gas-phase dissociative electron attachment e⁻ + GeEtCl → GeEt + Cl⁻ | PBE0-D3(BJ)//ωB97X-D3(BJ) (remark: not checked against measurements) | thermochemical threshold at 0 K: 0.64 eV
the gas-phase dissociative electron attachment e⁻ + TaCl5(C2H4) → TaCl5⁻ + C2H4 | r2SCAN-D4//ωB97X-D3(BJ) (remark: not checked against measurements) | thermochemical threshold at 0 K: -2.08 eV
gas-phase dissociative electron attachment e⁻ + HtBu-amd → (CH3)2CNC(CH3)NHC(CH3)3 + CH3⁻, parent molecule: N,N'-di-tert-butylacetamidine | r2SCAN-D4//ωB97X-D3(BJ) (remark: not checked against measurements) | thermochemical threshold at 0 K: 2.80 eV
gas-phase ion-pair formation e⁻ + SiCl2(NEt2) → SiCl2⁻ + NEt2⁺ (rearranged) + e⁻ | PBE0-D3(BJ)//ωB97X-D3(BJ) (remark: not checked against measurements) | thermochemical threshold at 0 K: 6.17 eV
gas-phase dissociative ionization e⁻ + AlMe(nPr) → Al(nPr) + CH3⁺ + 2 e⁻ | r2SCAN-D4//ωB97X-D3(BJ) (remark: not checked against measurements) | thermochemical threshold at 0 K: 12.20 eV
gas-phase ion-pair formation e⁻ + MoMeF5 → MoMeF4⁺ + F⁻ + e⁻ | CCSD(T)//ωB97X-D3(BJ) (remark: not checked against measurements; some of this molecule's thresholds have a large triples correction; a ground state's spin is unsure) | thermochemical threshold at 0 K: 9.17 eV
F⁻ + HfO⁺ ion-pair channel of gas-phase HfOF under electron impact | B2GP-PLYP-D3(BJ)//ωB97X-D3(BJ) (remark: not checked against measurements) | thermochemical threshold at 0 K: 10.20 eV
Cl⁺ fragment ion production via e⁻ + CClBr2 → CBr2 + Cl⁺ + 2e⁻ in the gas phase | r2SCAN-D4//ωB97X-D3(BJ) (remark: not checked against measurements) | thermochemical threshold at 0 K: 16.13 eV
O⁺ fragment ion production via e⁻ + WO2I2 → WOI2 + O⁺ + 2e⁻ in the gas phase | CCSD(T)//ωB97X-D3(BJ) (remark: not checked against measurements; a large triples correction) | thermochemical threshold at 0 K: 20.53 eV
gas-phase dissociative electron attachment e⁻ + InH2Et → InH2 + C2H5⁻ | PBE0-D3(BJ)//ωB97X-D3(BJ) (remark: not checked against measurements) | thermochemical threshold at 0 K: 2.77 eV
gas-phase dissociative ionization e⁻ + TeEtCl → TeCl + C2H5⁺ + 2 e⁻ | PBE0-D3(BJ)//ωB97X-D3(BJ) (remark: not checked against measurements) | thermochemical threshold at 0 K: 10.31 eV
gas-phase ion-pair formation e⁻ + BCl2(NMe2) → BCl2⁺ + NMe2⁻ + e⁻ | r2SCAN-D4//ωB97X-D3(BJ) (remark: not checked against measurements) | thermochemical threshold at 0 K: 12.03 eV
gas-phase dissociative ionization e⁻ + GaMe(NEt2) → GaMe + NEt2⁺ (rearranged) + 2 e⁻ | ωB97M-V//ωB97X-D3(BJ) (remark: not checked against measurements) | thermochemical threshold at 0 K: 6.52 eV
gas-phase dissociative ionization e⁻ + ScMe → Sc⁺ + CH3 + 2 e⁻ | r2SCAN-D4//ωB97X-D3(BJ) (remark: not checked against measurements; an electronic state is unsure) | thermochemical threshold at 0 K: 8.58 eV
gas-phase dissociative electron attachment e⁻ + AlMeBr → AlBr⁻ + CH3 | CCSD(T)//ωB97X-D3(BJ) (remark: not checked against measurements) | thermochemical threshold at 0 K: 1.15 eV
H-atom loss on electron ionization of gaseous CF3CHO (products: CF3CO⁺ + H + 2 e⁻), parent molecule: trifluoroacetaldehyde | r2SCAN-D4//ωB97X-D3(BJ) | thermochemical threshold at 0 K: 12.47 eV
RuHCl + H⁻ channel of DEA to gaseous RuH2Cl | CCSD(T)//ωB97X-D3(BJ) (remark: not checked against measurements; a species has a lower, rearranged form; a ground state's spin is unsure) | thermochemical threshold at 0 K: 1.77 eV
gas-phase dissociative electron attachment e⁻ + HiPr-amd → (CH3)2CHNHC(CH3)NC(CH3)2 + H⁻, parent molecule: N,N'-diisopropylacetamidine | B2GP-PLYP-D3(BJ)//ωB97X-D3(BJ) (remark: not checked against measurements) | thermochemical threshold at 0 K: 3.19 eV
gas-phase dissociative ionization e⁻ + SnCl2(OMe) → SnCl(OMe)⁺ + Cl + 2 e⁻ | r2SCAN-D4//ωB97X-D3(BJ) (remark: not checked against measurements) | thermochemical threshold at 0 K: 11.17 eV
gas-phase dissociative ionization e⁻ + SiEt2Cl2 → SiEtCl2⁺ + C2H5 + 2 e⁻ | B2GP-PLYP-D3(BJ)//ωB97X-D3(BJ) (remark: not checked against measurements) | thermochemical threshold at 0 K: 10.85 eV
the gas-phase dissociative electron attachment e⁻ + Ru(Me-amd)2 → Ru(Me-amd) + Me-amd⁻, Me-amd: N,N'-dimethylacetamidinato | r2SCAN-D4//ωB97X-D3(BJ) (remark: not checked against measurements; a ground state's spin is unsure) | thermochemical threshold at 0 K: 2.93 eV
the gas-phase dissociative ionization e⁻ + OEt → MeCHO + H⁺ + 2 e⁻, parent molecule: ethoxyl radical | r2SCAN-D4//ωB97X-D3(BJ) (remark: not checked against measurements; a structure keeps a stray imaginary mode) | thermochemical threshold at 0 K: 14.46 eV
O⁺ fragment ion production via e⁻ + Mo(O)H2 → MoH2 + O⁺ + 2e⁻ in the gas phase | B2GP-PLYP-D3(BJ)//ωB97X-D3(BJ) (remark: not checked against measurements) | thermochemical threshold at 0 K: 20.29 eV
Cl⁻ + ScCl2(CO)⁺ ion-pair channel of gas-phase ScCl3(CO) under electron impact | ωB97M-V//ωB97X-D3(BJ) (remark: not checked against measurements) | thermochemical threshold at 0 K: 8.33 eV
gas-phase dissociative ionization e⁻ + ZnCl(OEt) → ZnCl + OEt⁺ (rearranged) + 2 e⁻ | B2GP-PLYP-D3(BJ)//ωB97X-D3(BJ) (remark: not checked against measurements) | thermochemical threshold at 0 K: 9.81 eV
electron-induced dipolar dissociation of gaseous Ta(SH)2 into Ta(SH)⁺ and SH⁻ | ωB97M-V//ωB97X-D3(BJ) (remark: not checked against measurements; a ground state's spin is unsure) | thermochemical threshold at 0 K: 8.99 eV
the gas-phase dissociative electron attachment e⁻ + GeH(OH) → Ge(OH) + H⁻ | r2SCAN-D4//ωB97X-D3(BJ) (remark: not checked against measurements) | thermochemical threshold at 0 K: 2.12 eV
gas-phase dissociative electron attachment e⁻ + HNMe2 → CH2NHMe⁻ + H, parent molecule: dimethylamine | ωB97M-V//ωB97X-D3(BJ) (remark: not checked against measurements) | thermochemical threshold at 0 K: 4.38 eV
Br⁻ + CBr2⁺ ion-pair channel of gas-phase CBr3 under electron impact | ωB97M-V//ωB97X-D3(BJ) (remark: not checked against measurements) | thermochemical threshold at 0 K: 7.81 eV
gas-phase dissociative electron attachment e⁻ + Sb(OEt)2 → Sb(OEt)⁻ + OEt | B2GP-PLYP-D3(BJ)//ωB97X-D3(BJ) (remark: not checked against measurements; a structure keeps a stray imaginary mode) | thermochemical threshold at 0 K: 1.78 eV
the gas-phase dissociative ionization e⁻ + HCOOH → HCO + OH⁺ + 2 e⁻, parent molecule: formic acid | r2SCAN-D4//ωB97X-D3(BJ) | thermochemical threshold at 0 K: 17.54 eV
gas-phase DEA reaction BCl2(OH2) + e⁻ → BCl(OH2)⁻ + Cl | CCSD(T)//ωB97X-D3(BJ) (remark: not checked against measurements) | thermochemical threshold at 0 K: 3.19 eV